First-principles data

## Ba2CaWO6 (Fm-3m)
r²SCAN results
theoretical density: 6.65 g/cm³
energy relative to competing phases: -69 meV/atom
cohesive energy (E_coh): 6.18 eV atom⁻¹